Simulation summary

We ran HSEsol on Ga on Si's site next to Sc on Si's site in 4H-SiC (space group P63mc) (in its lowest form at each charge) (remark: the pair may not be bound; not checked against measurements) and found that its lowest principal value of the elastic dipole (positive if it expands the crystal) (charge -2, Fermi level at the valence band top) is 19.1 eV, its middle principal value of the elastic dipole (positive if it expands the crystal) (charge -2, Fermi level at the valence band top) is 20.9 eV and its highest principal value of the elastic dipole (positive if it expands the crystal) (charge -2, Fermi level at the valence band top) is 22.9 eV.
When the mean line of the regular W atoms inside the electrode in a stack of pair of W(110) electrodes separated by amorphous Al₂O₃ is calculated with LAK ΔSCF on r²SCAN geometries (remark: one small model of the interface; the stack has a lower, rebuilt form), the core-level W 4f7/2 binding energy (from the Fermi level, calibrated to one measured line) is 31.18 eV.
When the gas-phase oxidative addition Rh(Me-amd)(CO)2 + GeH4 → RhH(Me-amd)(GeH3)(CO)2 (Me-amd: N,N'-dimethylacetamidinate) is calculated with transition-state theory with Eckart tunneling on PW6B95-D3(BJ)//ωB97X-D3(BJ) (remark: the same calculation in ωB97M-V missed its lab check on rates; may be far slower at low pressure), the log10 of the rate constant in cm³ molecule⁻¹ s⁻¹ (100 °C, high-pressure limit) is -20.3, the log10 of the rate constant in cm³ molecule⁻¹ s⁻¹ (200 °C, high-pressure limit) is -18.9, the log10 of the rate constant in cm³ molecule⁻¹ s⁻¹ (300 °C, high-pressure limit) is -18.0 and the log10 of the rate constant in cm³ molecule⁻¹ s⁻¹ (400 °C, high-pressure limit) is -17.3.
When a Cl atom (bonded to 3 Cu of the surface) of the adsorbed product of the step TaCl5 → TaCl4* + Cl* on clean Cu(111) surface (areal coverage of 1.14 per square nanometer) is calculated with RPBE ΔSCF on r²SCAN+rVV10 geometries (remark: its lab check passed, but had no case like this; the product may have lower forms), the core-level Cl 2p3/2 binding energy (from the Fermi level, calibrated to one measured line) is 198.35 eV.
We ran r²SCAN with semicore states on an O atom (bonded to 2 In and 1 Zn at 1.91 to 2.12 Å) in amorphous In-Ga-Zn-O (In:Ga:Zn = 5:1:6) (quenched, defect-free, sample ID 7) (remark: such values missed their lab check; a learned potential made the glass) and found that its quadrupole coupling C_Q of ¹⁷O is 5.31 MHz.
When F on O's site next to a vacancy of O in ZrSiO4 (space group I41/amd) (charge +1) is calculated with DFT (r2SCAN), the Bader charge of Zr (mean over 2 atoms 3.3 Å from the defect's centre) is 2.75 e, the Bader charge of O (mean over 2 atoms 3.3 Å from the defect's centre) is -1.48 e, the Bader charge of O (one atom 3.6 Å from the defect's centre) is -1.49 e, the Bader charge of O (one atom 3.7 Å from the defect's centre) is -1.49 e, the Bader charge of O (one atom 3.8 Å from the defect's centre) is -1.49 e and the Bader charge of O (one atom 4.5 Å from the defect's centre) is -1.47 e.
When a Ga atom (bonded to 4 O; 3.57 Å from the defect) at an O vacancy holding two H (charge +2; as one H on metal and a hydroxyl; the missing O was bonded to 2 Ga and 1 Zn; nearest metals Zn at 1.7 Å, Ga at 1.8 Å, Ga at 3.0 Å, Ga at 3.1 Å and Ga at 3.6 Å) in non-crystalline Ga-Zn oxide of metal composition Ga:Zn = 1:1 is calculated with DFT (r2SCAN) (remark: such values missed their lab check; a learned potential made the glass; includes a lasting rearrangement of the glass), the quadrupole coupling C_Q of ⁷¹Ga is -18.5 MHz and the field-gradient asymmetry η is 0.78.
When W on In's site next to interstitial O in InGaZnO4 (space group P2/m) (with its cations ordered, on the In site with 6 O neighbours at a mean 2.19 Å, net spin 0 μB at charge +3 and 1 μB at charge +2, in a metastable form at charge +2) is calculated with r²SCAN + one-dimensional multiphonon theory with HSE06 coupling (remark: one charge is never the lowest (negative U); other routes probably dominate; the repulsion is overstated; such values missed their lab check badly, and real capture can be far faster), the direct multiphonon capture cross-section at 300 K (hole capture at charge +2) is 2.3e-23 cm².
We ran RPBE on rescaled r²SCAN geometries on a free-standing 0.76 nm thick (111) film of CoSi (space group P213) (12 atomic layers, unlike faces with the top one Co-terminated and cut 0.71 Å above the next Si layer, with 3 N atoms/nm² adsorbed in an ordered layer on the top face, 300 K, current along [10-1]) (remark: not checked against measurements; functionals differ widely on its moments) and found that its ballistic conductance per width is 1.93 G₀/nm, its ballistic conductance per cross-sectional area is 0.194 ×10¹⁵ S/m², its ratio to the bulk's ballistic conductance per area is 2.57, its ratio to the bulk's conductivity (at the same constant relaxation time) is 1.79, its share of the ballistic conductance in the majority spin channel is 49 % and its ratio to the clean film's ballistic conductance (along the same crystal direction) is 0.724.
We ran r²SCAN+rVV10 on the reaction La-O + H2 → La-H + H-O of one molecule with one La-O bond in a-LaAlO₃ (breaking one 2.22 Å bond picked to give a low-energy product, where the target La has 6 bonds to O and the outgoing O has 3 to La, the breaking one meeting the others at 118° and 127°) (remark: this method missed its lab check on reaction energies; a learned potential made the glass; the search is unsure in glasses with a metal; the attacked bond doesn't fully break) and found that its free energy of reaction (each gas at 1 bar, 25 °C) is 0.29 eV, its free energy of reaction (each gas at 1 bar, 400 °C) is 0.79 eV and its free energy of reaction (each gas at 1 bar, 900 °C) is 1.46 eV.
When an In atom (with a share of the trapped electrons; neighbours O at 2.07, 2.24, 2.25 and 2.36 Å; nearest metal Zn at 2.56 Å; 3.49 Å from the defect) at interstitial H (charge -1; as a hydroxyl; nearest metals Zn at 2.6 Å, In at 2.9 Å, In at 2.9 Å, Ga at 3.0 Å and In at 3.1 Å) in amorphous In-Ga-Zn-O (In:Ga:Zn = 3:1:1) is calculated with DFT (r2SCAN) (remark: not checked against measurements; a learned potential made the glass; it may ionize in a larger cell; metals trap two of the electrons, and in HSE06 such forms are almost never as stable as charge +1; without the cell's charged background, about 0.2 eV higher per unit of positive charge; with the core hole its sign may differ), the initial-state In 1s binding-energy shift (relative to its element's mean in the defect-free film) is 0.06 eV and the initial-state In 1s binding-energy shift (relative to the same atom without the defect) is -0.08 eV.
We ran binary-encounter-Bethe (BEB) theory on G0W0 levels//ωB97X-D3(BJ) on gaseous PHBr (name: bromohydridophosphorus) (remark: this method missed its lab check) and found that its peak total electron-impact ionization cross section is 8.61 Å².
We ran DD-r²SCAN on N on O's site in HfZrO4 (space group Pc) (on the O site with 2 Hf + 2 Zr neighbours at a mean 2.19 Å, net spin 1 μB at charge +4 and 0 μB at charge +3) (remark: it has rearranged away from the named sites; one charge is never the lowest (negative U); the host also self-traps holes; from an extrapolated curve; such barriers missed their lab check, and real ones can be far lower) and found that its classical capture barrier from the configuration-coordinate curves (hole capture at charge +3) is 0.00 eV.
We ran DFT (r2SCAN) on amorphous oxide of indium and tantalum, metal atomic ratio 5:1 (remark: a learned potential made the glass; not checked against measurements) and found that its mean In-O bond length is 2.187 Å, its mean Ta-O bond length is 2.016 Å, its mean coordination number of In is 5.62, its mean coordination number of Ta is 6.00 and its mean coordination number of O is 3.41.
When C on O's site in HfO2 (space group Pca21) (on the O site with 4 Hf neighbours at a mean 2.18 Å, net spin 1 μB at charge -1 and 0 μB at charge -2) is calculated with DD-r²SCAN (remark: such values missed their lab check), the relaxation energy (charge -1, from the geometry of charge -2) is 1.08 eV, the Huang Rhys factor (charge -1, from the geometry of charge -2) is 33, the effective phonon energy (charge -1, along the -1/-2 configuration coordinate) is 27 meV, the relaxation energy (charge -2, from the geometry of charge -1) is 1.11 eV, the Huang Rhys factor (charge -2, from the geometry of charge -1) is 33 and the effective phonon energy (charge -2, along the -1/-2 configuration coordinate) is 28 meV.
When a Si vacancy near the interface of ZrO2/SiO2 on Si(001) (7.2 Å into the Si from interface 1, the upper (001) face of Si against SiO2, at a site bonded to 4 Si) is calculated with hybrid DFT (HSE06) (remark: one site in one model; a nearby site is lower; a lower state of another sort isn't counted; this method missed its lab check), the transition level above valence band of Si (+1/0) is 0.26 eV, the transition level below conduction band of Si (+1/0) is 0.86 eV, the transition level above valence band of amorphous SiO2 (+1/0) is 4.24 eV, the transition level below conduction band of amorphous SiO2 (+1/0) is 3.23 eV, the transition level above valence band of amorphous ZrO2 (+1/0) is 3.37 eV and the transition level below conduction band of amorphous ZrO2 (+1/0) is 1.69 eV.
We ran rev-vdW-DF2 on the reaction Ir(CH2CHCHCH2)(Cp)* → Ir(CH2CHCHCH2)* + (Cp)* on Ir(211) precovered with 7.7 O per nm² (slab cell with a surface area of 1.82 nm²) (remark: this method missed its lab check on clean surfaces' barriers; the barrier may be too high, as the path starts above the reactants' lowest state; DFT didn't follow the whole path) and found that its activation barrier from the adsorbed reactant is 1.82 eV and its energy of the transition state relative to the gas-phase reactant is -0.51 eV.
When Cr on Mg's site in MgZnO2 (space group Pmc21) (an ordered alloy) is calculated with hybrid DFT (HSE06) (remark: a further charge may be stable; this method missed its lab check), the highest stable charge is 2 e and the lowest stable charge is 0.00 e.
When a Ga atom (bonded to 4 O; 2.84 Å from the defect) at interstitial H (charge +1; as a hydroxyl; nearest metals Ga at 2.3 Å, Zn at 2.3 Å, Ga at 2.6 Å, Ga at 2.7 Å and Ga at 2.8 Å) in non-crystalline Ga-Zn oxide of metal composition Ga:Zn = 5:1 is calculated with DFT (r2SCAN) (remark: not checked against measurements; a learned potential made the glass; includes a lasting rearrangement of the glass; without the cell's charged background, about 0.2 eV higher per unit of positive charge; with the core hole its sign may differ), the initial-state Ga 1s binding-energy shift (relative to its element's mean in the defect-free film) is -0.18 eV and the initial-state Ga 1s binding-energy shift (relative to the same atom without the defect) is -0.16 eV.
When the reaction In-O + H2S → In-SH + H-O of one molecule with one In-O bond in a-In₂O₃ (at a typical 2.15 Å bond making In–O–In angles of 90° and 119°, target In bonded to 6 O, leaving O to 3 In) is calculated with r²SCAN+rVV10 (remark: a learned potential made the glass; other bonds change too; the molecule falls apart with no barrier), the zero-point correction to the reaction energy (from the free gas and the empty glass) is 0.22 eV.
When a carbon vacancy close to the interface between an Al₂O₃ overlayer and 4H-SiC(0001) (4.0 Å from the Al₂O₃/4H-SiC(0001) interface (Si face, interface 1), on the SiC side, site bonded to 4 Si) is calculated with hybrid DFT (HSE06) (remark: one site in one model), the net spin moment (charge state -2) is 0.00 μB and the shortest distance across the vacancy, Si-Si (charge state -2) is 2.45 Å.
We ran r²SCAN molecular dynamics on one impact of a neutral 25 eV Ne atom on bare α-quartz SiO2(0001), closed by siloxane bridges (incident along the normal, aimed at a point 0.1 Å from the highest Si atom, on a line that passes 1.57 Å from O at the top and 1.51 Å from O 0.1 Å below the top, slab at 0 K, depths below the host's highest atom, negative above it) (remark: one trajectory, not a mean) and found that its depth of the projectile (at 0.8 fs) is -2.67 Å, its depth of the projectile (at 5 fs) is -2.02 Å, its depth of the projectile (at 9.3 fs) is -1.38 Å, its depth of the projectile (at 14.5 fs) is -0.67 Å, its depth of the projectile (at 17.5 fs) is -0.44 Å and its depth of the projectile (at 27 fs) is -0.74 Å.
When a Si dopant on a Ga site adjacent to a vacancy on the Ga sublattice (SiGa–VGa) in GaAs (gallium arsenide) (charge -1, spin 1/2, about C1 symmetry, nucleus: As with 3 Ga at 2.42 to 2.46 Å, 3.6 Å from the atom with the most spin) is calculated with DD-PBE0 on HSE06 geometries (remark: the isotropic part lacks core polarization), the isotropic ⁷⁵As hyperfine coupling a is 188 MHz and the axial ⁷⁵As hyperfine coupling b (A∥ = a + 2b) is 33.2 MHz.
When the reaction S-S + HBr → S-Br + H-S of one molecule with one S-S bond in a-GeS₂ (at one 2.06 Å bond picked as typical, with the attacked S bonded to 2 S, and the leaving S to 1 S and 1 Ge at an angle of 96° to the bond) is calculated with r²SCAN+rVV10 (remark: barely checked against measurements; a learned potential made the glass; probably about 0.2 eV too low, to judge by coupled cluster on molecules), the transition-state energy (relative to the free gas and the empty glass) is 1.39 eV and the activation barrier (from the molecule's lowest state beside the bond) is 1.49 eV.